r²SCAN gives Ba3Ag2Ga9 (space group Immm) an interband imaginary permittivity ε″ at 3 eV of 14 and an interband imaginary permittivity ε″ at 5 eV of 4.9.
r²SCAN gives Mn2CoGe (space group P4/mmm) an interband imaginary permittivity ε″ at 3 eV of 14 and an interband imaginary permittivity ε″ at 5 eV of 9.1.
r²SCAN gives MoMn2B4 (space group #71) an interband imaginary permittivity ε″ at 0.5 eV of 48, an interband imaginary permittivity ε″ at 0.75 eV of 36, an interband imaginary permittivity ε″ at 1 eV of 32, an interband imaginary permittivity ε″ at 1.25 eV of 29, an interband imaginary permittivity ε″ at 1.5 eV of 27 and an interband imaginary permittivity ε″ at 2 eV of 22.
r²SCAN predicts that InGa8 (space group #139) has an interband imaginary permittivity ε″ at 0.5 eV of 112, an interband imaginary permittivity ε″ at 0.75 eV of 55, an interband imaginary permittivity ε″ at 1 eV of 51, an interband imaginary permittivity ε″ at 1.25 eV of 49, an interband imaginary permittivity ε″ at 1.5 eV of 45 and an interband imaginary permittivity ε″ at 2 eV of 17.
r²SCAN predicts that La2PdSi3 (space group #44) has an interband imaginary permittivity ε″ at 0.5 eV of 26, an interband imaginary permittivity ε″ at 0.75 eV of 24, an interband imaginary permittivity ε″ at 1 eV of 26, an interband imaginary permittivity ε″ at 1.25 eV of 27, an interband imaginary permittivity ε″ at 1.5 eV of 22 and an interband imaginary permittivity ε″ at 2 eV of 17.
r²SCAN predicts that D0a NbPt3 has an interband imaginary permittivity ε″ at 0.5 eV of 37, an interband imaginary permittivity ε″ at 0.75 eV of 31, an interband imaginary permittivity ε″ at 1 eV of 31, an interband imaginary permittivity ε″ at 1.25 eV of 30, an interband imaginary permittivity ε″ at 1.5 eV of 31 and an interband imaginary permittivity ε″ at 2 eV of 29.
r²SCAN predicts that PuMnGe (space group #194) has an interband imaginary permittivity ε″ at 0.5 eV of 12, an interband imaginary permittivity ε″ at 0.75 eV of 18, an interband imaginary permittivity ε″ at 1 eV of 33, an interband imaginary permittivity ε″ at 1.25 eV of 33, an interband imaginary permittivity ε″ at 1.5 eV of 22 and an interband imaginary permittivity ε″ at 2 eV of 19.
r²SCAN predicts that Ti4RhN2 (space group Cmcm) has an interband imaginary permittivity ε″ at 0.5 eV of 60, an interband imaginary permittivity ε″ at 0.75 eV of 47, an interband imaginary permittivity ε″ at 1 eV of 34, an interband imaginary permittivity ε″ at 1.25 eV of 39, an interband imaginary permittivity ε″ at 1.5 eV of 32 and an interband imaginary permittivity ε″ at 2 eV of 19.
r²SCAN gives ScMg2Sn (space group #123) an interband imaginary permittivity ε″ at 3 eV of 14 and an interband imaginary permittivity ε″ at 5 eV of 8.6.
r²SCAN predicts that PrAu2In4 (space group #62) has an interband imaginary permittivity ε″ at 3 eV of 17 and an interband imaginary permittivity ε″ at 5 eV of 4.4.
r²SCAN gives Ag6Au5 (space group #12) an interband imaginary permittivity ε″ at 3 eV of 6.2 and an interband imaginary permittivity ε″ at 5 eV of 4.0.
r²SCAN gives ErMo2Al4 (space group I4/mmm) an interband imaginary permittivity ε″ at 0.5 eV of 47, an interband imaginary permittivity ε″ at 0.75 eV of 42, an interband imaginary permittivity ε″ at 1 eV of 29, an interband imaginary permittivity ε″ at 1.25 eV of 24, an interband imaginary permittivity ε″ at 1.5 eV of 21 and an interband imaginary permittivity ε″ at 2 eV of 18.
r²SCAN predicts that Ta8Tc (space group #139) has an interband imaginary permittivity ε″ at 3 eV of 19 and an interband imaginary permittivity ε″ at 5 eV of 14.
r²SCAN predicts that Ta2Rh4Zn3 (space group C2/m) has an interband imaginary permittivity ε″ at 0.5 eV of 45, an interband imaginary permittivity ε″ at 0.75 eV of 36, an interband imaginary permittivity ε″ at 1 eV of 30, an interband imaginary permittivity ε″ at 1.25 eV of 22, an interband imaginary permittivity ε″ at 1.5 eV of 24 and an interband imaginary permittivity ε″ at 2 eV of 25.
r2SCAN+rVV10 gives RhIrTe4 (space group #10) an interband imaginary permittivity ε″ at 0.5 eV of 35, an interband imaginary permittivity ε″ at 0.75 eV of 27, an interband imaginary permittivity ε″ at 1 eV of 24, an interband imaginary permittivity ε″ at 1.25 eV of 17, an interband imaginary permittivity ε″ at 1.5 eV of 16 and an interband imaginary permittivity ε″ at 2 eV of 18.
r²SCAN predicts that Ti2Ni2Cu3 (space group #12) has an interband imaginary permittivity ε″ at 0.5 eV of 35, an interband imaginary permittivity ε″ at 0.75 eV of 33, an interband imaginary permittivity ε″ at 1 eV of 20, an interband imaginary permittivity ε″ at 1.25 eV of 22, an interband imaginary permittivity ε″ at 1.5 eV of 24 and an interband imaginary permittivity ε″ at 2 eV of 24.
r²SCAN gives Ca2Pd2Sn (space group #43) an interband imaginary permittivity ε″ at 0.5 eV of 63, an interband imaginary permittivity ε″ at 0.75 eV of 56, an interband imaginary permittivity ε″ at 1 eV of 46, an interband imaginary permittivity ε″ at 1.25 eV of 35, an interband imaginary permittivity ε″ at 1.5 eV of 24 and an interband imaginary permittivity ε″ at 2 eV of 14.
r²SCAN gives SmAuGe (space group #186) an interband imaginary permittivity ε″ at 0.5 eV of 8.9, an interband imaginary permittivity ε″ at 0.75 eV of 9.2, an interband imaginary permittivity ε″ at 1 eV of 10, an interband imaginary permittivity ε″ at 1.25 eV of 19, an interband imaginary permittivity ε″ at 1.5 eV of 36 and an interband imaginary permittivity ε″ at 2 eV of 31.
r²SCAN predicts that CuCr4GeS8 (space group #216) has an interband imaginary permittivity ε″ at 0.5 eV of 0.41, an interband imaginary permittivity ε″ at 0.75 eV of 1.9, an interband imaginary permittivity ε″ at 1 eV of 3.1, an interband imaginary permittivity ε″ at 1.25 eV of 5.5, an interband imaginary permittivity ε″ at 1.5 eV of 9.5 and an interband imaginary permittivity ε″ at 2 eV of 6.4.
r²SCAN gives Y5Si2B8 (space group #127) an interband imaginary permittivity ε″ at 0.5 eV of 37, an interband imaginary permittivity ε″ at 0.75 eV of 29, an interband imaginary permittivity ε″ at 1 eV of 23, an interband imaginary permittivity ε″ at 1.25 eV of 19, an interband imaginary permittivity ε″ at 1.5 eV of 18 and an interband imaginary permittivity ε″ at 2 eV of 14.
r²SCAN gives VZn6 (space group Fm-3m) an interband imaginary permittivity ε″ at 0.5 eV of 17, an interband imaginary permittivity ε″ at 0.75 eV of 26, an interband imaginary permittivity ε″ at 1 eV of 37, an interband imaginary permittivity ε″ at 1.25 eV of 25, an interband imaginary permittivity ε″ at 1.5 eV of 17 and an interband imaginary permittivity ε″ at 2 eV of 13.
r²SCAN gives Sr2Pt4GeSi3 (space group #115) an interband imaginary permittivity ε″ at 3 eV of 6.6 and an interband imaginary permittivity ε″ at 5 eV of 5.8.
r²SCAN gives Y4RuIr3 (space group #123) an interband imaginary permittivity ε″ at 3 eV of 8.7 and an interband imaginary permittivity ε″ at 5 eV of 12.
r²SCAN predicts that Cu2NiSn (space group #59) has an interband imaginary permittivity ε″ at 3 eV of 12 and an interband imaginary permittivity ε″ at 5 eV of 9.5.